* missing O atom near the interface of amorphous HfO₂ with amorphous InGaZn₄O₇, d = 2.9 Å from interface 2 into a-InGaZn₄O₇, first shell 1 Ga / 3 Zn: HSE06 hybrid DFT (remark: one site in one model) total spin moment in charge state 0 0.00 μB, nearest Zn–Zn spacing across the vacancy for q = 0 2.49 Å